Calculated properties

[r2SCAN] Y2FeCoAl4 [Amm2]: dNN(Co–Al) = 2.46 Å, dNN(Fe–Al) = 2.51 Å, dNN(Y–Co) = 2.82 Å, dNN(Y–Fe) = 2.84 Å